First-principles data

orthorhombic SrZn2O3 [Immm] by DFT-HSE06 → smallest vertical energy difference, up to 5 eV, between the electron band and the next band near the conduction band edge in HSE06 2.97 eV